r2SCAN+rVV10 run on Zr3PtNi2Zn3 (P-62m, hexagonal) finished: E_form = -0.6 eV/atom
MACE-MPA-0 (machine-learned potential) run on YVGe (P4/nmm) finished: E_form = -0.5 eV/atom